1. tetragonal ordered Hf$_{0.5}$Zr$_{0.5}$SiO$_4$ [I$\bar{4}$], Ga dopant on a Si site ($\mathrm{Ga_{Si}}$) (site 1 of 2), 1 in 4: vdW-DF total magnetic moment per cell 0.992 Bohr magnetons, largest local magnetic moment (spin contribution) 0.105 Bohr magnetons
2. orthorhombic LiC [Immm], N dopant on a C site ($\mathrm{N_{C}}$), 1 in 16: PW91 (remark: doubtful: the moment doesn't fit the electron count, so bands are partly filled on this k-mesh) total magnetic moment per cell 0.775 Bohr magnetons, largest local magnetic moment (spin contribution) 0.169 Bohr magnetons